Calculated properties

| Crystal | Space group | System | Method | Remark | ρ0 [uOhm cm] |
|---|---|---|---|---|---|
| HfAl | Cmcm | antisite disorder, long-range order parameter 0.75, where 1 is ordered and 0 random, atoms at rest, averaged over directions | r2SCAN + Kubo-Greenwood on PBEsol geometries | not checked against measurements; a cell changed shape, which a film might not allow | 162 |